Computed values

According to r2SCAN+rVV10, RhBi2 [C2/m] has a 4d-projected local density of states at the Fermi level per eV per rhodium atom of 0.49, a 6s-projected local density of states at the Fermi level per eV per bismuth atom of 0.036 and a 6p-projected local density of states at the Fermi level per eV per bismuth atom of 0.45. At the r²SCAN level, Rb$_3$NaIr$_2$O$_9$ [P6$_3$/mmc] shows a 5d-projected local density of states at the Fermi level per eV per iridium atom of 1.50 and a 2p-projected local density of states at the Fermi level per eV per oxygen atom of 0.55. At the r2SCAN+rVV10 level, Sr3RhP2 [Pnma] shows a 4d-projected local density of states at the Fermi level per eV per strontium atom of 0.19, a 4d-projected local density of states at the Fermi level per eV per rhodium atom of 0.81 and a 3p-projected local density of states at the Fermi level per eV per phosphorus atom of 0.31. At the r²SCAN level, Mo2AsP3 [Cm] shows a 4d-projected local density of states at the Fermi level per eV per molybdenum atom of 0.36, a 4s-projected local density of states at the Fermi level per eV per arsenic atom of 0.006, a 4p-projected local density of states at the Fermi level per eV per arsenic atom of 0.059 and a 3p-projected local density of states at the Fermi level per eV per phosphorus atom of 0.049. According to r²SCAN, Sc$_8$Ni$_2$Zn [C2/m] has a 3d-projected local density of states at the Fermi level per eV per scandium atom of 0.88, a 3d-projected local density of states at the Fermi level per eV per nickel atom of 0.25 and a 3d-projected local density of states at the Fermi level per eV per zinc atom of 0.012. According to r²SCAN, La4CoGa [C2/c] has a 5d-projected local density of states at the Fermi level per eV per lanthanum atom of 0.82, a 4f-projected local density of states at the Fermi level per eV per lanthanum atom of 0.087, a 3d-projected local density of states at the Fermi level per eV per cobalt atom of 0.61, a 4s-projected local density of states at the Fermi level per eV per gallium atom of 0.038 and a 4p-projected local density of states at the Fermi level per eV per gallium atom of 0.47. At the r²SCAN level, BaMgIn$_2$ [R$\bar{3}$m] shows a 5d-projected local density of states at the Fermi level per eV per barium atom of 0.90, a 5s-projected local density of states at the Fermi level per eV per indium atom of 0.029 and a 5p-projected local density of states at the Fermi level per eV per indium atom of 0.45. At the r²SCAN level, LaYAg2As4 [P4mm] shows a 5d-projected local density of states at the Fermi level per eV per lanthanum atom of 0.14, a 4f-projected local density of states at the Fermi level per eV per lanthanum atom of 0.056, a 4d-projected local density of states at the Fermi level per eV per yttrium atom of 0.13, a 4d-projected local density of states at the Fermi level per eV per silver atom of 0.051, a 4s-projected local density of states at the Fermi level per eV per arsenic atom of 0.021 and a 4p-projected local density of states at the Fermi level per eV per arsenic atom of 0.30.